Simulation summary

trigonal ScWReO8 (space group P3m1) | r2SCAN+rVV10 | ΔEf -2.43 eV per atom
FrK5Cl6 (space group C2/m) | r2SCAN+rVV10 | energy separation between the two highest valence bands 0.00 eV
LaRhBi (space group P-62m) | r²SCAN | mean La Bader volume 22.0 Å3 | mean Rh Bader volume 23.5 Å3 | mean Bi Bader volume 27.7 Å3
Ag5Zn6Ga (space group Immm) | r²SCAN | second-order elastic constant C11 136 GPa | second-order elastic constant C12 100 GPa | second-order elastic constant C13 71.6 GPa | second-order elastic constant C22 99.7 GPa | second-order elastic constant C23 96.4 GPa | second-order elastic constant C33 137 GPa
MgCdSe2 (space group Pmc21) | HSE06 | calculated VBM–CBM gap 2.57 eV
tetragonal CrNi12In3 (space group P4/mmm) | r²SCAN | net magnetization 0.034 T | degree of spin polarisation at the Fermi energy -73 %
tetragonal Rb2AgF6 (space group I4/mmm) | r2SCAN shifted to the HSE06 gap | calculated offset of the absorption onset above the band gap 0.36 eV | E_onset (direct absorption, α = 10/μm) 2.69 eV | direct absorption coefficient at 589 nm 0.034 per μm | ideal PCE at 0.5 μm absorber thickness (direct transitions only) 7.9 %
orthorhombic SrCrF5 (space group P212121) | r2SCAN+U | Vzz(Sr) 2.13 ×10²¹ V/m² | asymmetry parameter of the electric field gradient at Sr 0.62 | Sr quadrupolar coupling constant CQ (absolute value) 15.7 MHz | maximum strontium nuclear quadrupole resonance (NQR) frequency 2.53 MHz | Vzz(Cr) -2.96 ×10²¹ V/m² | asymmetry parameter of the electric field gradient at Cr 0.06